1. monoclinic SnGe6Se3Te4 in Cm, neutral vacancy on the Se sublattice (V_Se) (site 1 of 3), 42-atom simulation cell: r2SCAN+rVV10 theoretical E_gap (HOMO-LUMO) 0.000 eV
2. orthorhombic ordered Hg0.5Zn0.5Se in Pmn21: optB88-vdW theoretical E_gap (HOMO-LUMO) 0.023 eV
3. hexagonal calcium molybdenum telluride CaMo6Te6 in P-6, neutral vacancy on the Te sublattice (V_Te) (site 2 of 2), 26-atom simulation cell: DFT-PBEsol theoretical E_gap (HOMO-LUMO) 0.000 eV
4. triclinic iron aluminum silicide Fe3Al2Si3 in P-1, substitutional Pd on the Al site (Pd_Al) (13-fold site), 1 of 8 replaced: LAK theoretical E_gap (HOMO-LUMO) 0.000 eV
5. monoclinic barium manganese oxide Ba2MnO3 in C2/c, substitutional Rb on the Ba site (Rb_Ba) (site 2 of 2), 1 of 8 replaced: DFT-PBEsol (remark: not the ground state) theoretical E_gap (HOMO-LUMO) 0.000 eV
6. Cs2AgVS4 in Fddd, W substituting for V, 1 in 4: DSH theoretical E_gap (HOMO-LUMO) 2.546 eV, total magnetization of the cell 1 Bohr magnetons, highest spin magnetic moment among all atomic sites 1.007 Bohr magnetons
7. trigonal Sb3Te2S in P-3m1: optB86b-vdW theoretical E_gap (HOMO-LUMO) 0.000 eV
8. rhombohedral indium manganese gallium oxide InMn2GaO6 in R3, substitutional Pb on the Ga site (Pb_Ga), 1 of 4 replaced: mBEEF theoretical E_gap (HOMO-LUMO) 0.000 eV
9. B-Nb2O5 in C2/c, Ge substituting for Nb, 1 in 8: GW (G0W0@r2SCAN) theoretical E_gap (HOMO-LUMO) 1.822 eV
10. Ba2Mg2Sb2O in P63/mmc, neutral Sb vacancy, 42-atom cell: DD-RSH-CAM theoretical E_gap (HOMO-LUMO) 0.000 eV
11. Mg2Zn2S3Te in P3m1, neutral Mg vacancy (next to 1 S and 3 Te), 32-atom cell: DFT-HSE06 theoretical E_gap (HOMO-LUMO) 0.000 eV
12. monoclinic ordered Ge0.875Si0.125 in P21/m, substitutional As on the Si site (As_Si), 1 of 6 replaced: GFN1-xTB (tight binding) theoretical E_gap (HOMO-LUMO) 0.000 eV